Calculations on ZrCdAg$_{2}$ in I$\bar{4}$m2 with optB88-vdW yield a near-Fermi-level density of states (DOS, window half-width ≈ 0.2 eV) of 0.434 states/eV per atom and a ⟨v$_{F}$⟩ of 4.710 10⁵ m/s.
With MS0, we obtain for L12 Pt$_{3}$Sn a near-Fermi-level density of states (DOS, window half-width ≈ 0.2 eV) of 0.307 states/eV per atom and a ⟨v$_{F}$⟩ of 3.370 10⁵ m/s.
Calculations on Sr2MgAlIn2 in Cm (+0.75% uniaxial strain along [010]) with DFT-r2SCAN yield a near-Fermi-level density of states (DOS, window half-width ≈ 0.2 eV) of 0.383 states/eV per atom, an E$_{strain}$ of 0.374 meV per atom and a uniaxial stress (tension positive) of 0.508 GPa.
With LAK, we obtain for ZrMo2N in P4/nmm (on the lattice of ZrNb2N) a near-Fermi-level density of states (DOS, window half-width ≈ 0.2 eV) of 0.540 states/eV per atom.
Calculations on IrRhAgGa in F$\bar{4}$3m with MS2 yield a near-Fermi-level density of states (DOS, window half-width ≈ 0.2 eV) of 0.946 states/eV per atom and a ⟨v$_{F}$⟩ of 3.816 10⁵ m/s.
With DFT-r2SCAN, we obtain for HfRePtSe$_{6}$ in P3m1 a near-Fermi-level density of states (DOS, window half-width ≈ 0.2 eV) of 0.211 states/eV per atom, a spin polarisation in the vicinity of the Fermi level of -9.12 % and a maximum site-projected spin moment of 2.094 μB.
Calculations on Ni$_{2}$CuTi in I4/mmm with DFT-HSE06 yield a near-Fermi-level density of states (DOS, window half-width ≈ 0.2 eV) of 0.336 states/eV per atom and a ⟨v$_{F}$⟩ of 5.301 10⁵ m/s.
With DFT-PBEsol, we obtain for TaZrCrRu in P4mm a near-Fermi-level density of states (DOS, window half-width ≈ 0.2 eV) of 0.713 states/eV per atom, a ⟨v$_{F}$⟩ of 3.929 10⁵ m/s, a spin polarisation in the vicinity of the Fermi level of -8.49 % and a maximum site-projected spin moment of 0.574 μB.
Calculations on Ti$_{2}$GaC in R3m with DFT-r2SCAN yield a near-Fermi-level density of states (DOS, window half-width ≈ 0.2 eV) of 0.293 states/eV per atom and a ⟨v$_{F}$⟩ of 4.811 10⁵ m/s.
Calculations on RuIr in P4/nmm with DFT-HSE06 yield a near-Fermi-level density of states (DOS, window half-width ≈ 0.2 eV) of 0.714 states/eV per atom and a ⟨v$_{F}$⟩ of 7.807 10⁵ m/s.
Calculations on V3Al4 in Immm with WC yield a near-Fermi-level density of states (DOS, window half-width ≈ 0.2 eV) of 0.795 states/eV per atom.
Calculations on HfNb2Ru3 in P4/mmm with DFT-PBEsol yield a near-Fermi-level density of states (DOS, window half-width ≈ 0.2 eV) of 1.169 states/eV per atom.